First-principles data

According to r2SCAN with half a core hole, an O atom (neighbours Ga at 1.83 Å (which has 5 O), Zn at 1.90 Å (4 O), In at 2.12 Å (6 O)) in non-crystalline In–Ga–Zn oxide with [In]:[Ga]:[Zn] = 3:1:2 (quenched sample no. 4, free of defects, convolved with a 1 eV broadening function, energies calibrated on the observed peak of ZnO) (remark: such values missed their lab check; a learned potential made the glass) has a photon energy at which the O K-edge absorption cross section first reaches 0.25 Mb of 532.10 eV, an intensity-weighted mean energy of the O K-edge absorption (528–548 eV) of 539.11 eV, an O K-edge NEXAFS peak position (1st of 3) of 534.3 eV, an energy of the 2nd of 3 maxima in the oxygen K-edge X-ray absorption spectrum of 539.4 eV and an energy of the 3rd of 3 peaks in the O K-edge XAS spectrum of 543.5 eV.
At the PBE0-D3(BJ)//ωB97X-D3(BJ) level, gaseous In(MeCp)Me2 (name: dimethyl(methylcyclopentadienyl)indium) (remark: not checked against measurements) shows a vertical ionization energy of 7.60 eV, an AIE of 7.08 eV, an adiabatic electron affinity (rearranged anion) of 0.54 eV and a VDE of the anion after isomerisation of 1.40 eV.
According to DFT (PBEsol), the step along [011] on the Al-terminated (100) surface of cubic RuAl (ruthenium aluminide) [No. 221] (unreconstructed, one layer high, from the vicinal (6 -1 1) surface with terraces 12.6 Å wide, second lowest-energy edge termination in PBEsol at midway chemical potentials, whose least coordinated atom is Al with 4 neighbours, with 1 more Al atom per period than the crystal and its terraces would have, for the Al atom with 11 neighbours within 3.09 Å) has an outward displacement from the bulk position normal to the vicinal surface of -0.11 Å and an average relative bond-length change Δd/d_bulk of -2.2 %.
According to r2SCAN meta-GGA, an O atom (neighbours Ga at 1.87 Å (which has 4 O), In at 2.14 Å (5 O), In at 2.14 Å (4 O); 2.34 Å from the defect) at an O vacancy (charge +1; the missing O was bonded to 2 In and 1 Ga; nearest metals Ga at 1.7 Å, In at 1.9 Å, In at 2.7 Å, Ga at 3.1 Å and Ga at 3.3 Å) in non-crystalline In-Ga oxide of metal composition In:Ga = 1:1 (remark: not checked against measurements; a learned potential made the glass; this form is never the stable one in HSE06) has a ¹⁷O isotropic hyperfine coupling constant of -46.7 MHz, a principal value of A(¹⁷O) with the smallest magnitude of -33.1 MHz, an intermediate-magnitude ¹⁷O A-tensor principal component of -33.4 MHz and a largest-magnitude principal value of the ¹⁷O hyperfine tensor of -73.4 MHz.
According to r2SCAN meta-GGA, Ge (Fd-3m) with Bi on 0.463% of the Ge sites (2.0×10²⁰ cm⁻³) (periodic array of neutral dopants, at the undoped r2SCAN lattice, no spin-orbit coupling, conduction band edge taken at L) (remark: the same calculation in HSE06 missed its lab check; the band edge that is followed isn't the host's outermost in this method) has a calculated host band gap change from the same number of free electrons alone (jellium countercharge, no dopant atoms) of -0.002 eV.
At the r2SCAN+SOC + Boltzmann transport level, C49 zirconium disilicide (remark: the same calculation in r2SCAN missed its lab check) shows a phonon-limited electrical resistivity along a at 373 K of 19.4 μΩ·cm, a phonon-limited electrical resistivity along b at 373 K of 45.4 μΩ·cm, a c-axis phonon-limited resistivity at 373 K of 16.2 μΩ·cm and a phonon-limited electrical resistivity at 373 K, averaged over directions of 22.1 μΩ·cm.
According to DD-r2SCAN + one-dimensional multiphonon theory with HSE06 coupling, Se on O's site in monoclinic HfO2 [P21/c] (on the O site with 3 Hf neighbours at a mean 2.08 Å, net spin 0 μB at charge +2 and 1 μB at charge +1) (remark: it has rearranged away from the named sites; a lower electronic state was found; one charge is never the lowest (negative U); from an extrapolated curve; other routes probably dominate; depends on where the coupling is taken; such values missed their lab check badly, and real capture can be far faster) has a direct multiphonon electron capture cross-section at 300 K, charge state +2 of 1.7e-18 cm².
According to scalar-relativistic r2SCAN, a single gas-phase pair of neutral Ar and Tl atoms (lowest-energy electronic solution found, vs. two non-interacting atoms) (remark: not checked against measurements) has a two-body interaction energy at 0.3 Å separation of 8448.3 eV, a two-body interaction energy at 0.35 Å separation of 5701.0 eV, a two-body interaction energy at 0.4 Å separation of 3959.0 eV, a two-body interaction energy at 0.45 Å separation of 2815.0 eV, a two-body interaction energy at 0.5 Å separation of 2053.7 eV and a two-body interaction energy at 0.6 Å separation of 1170.8 eV.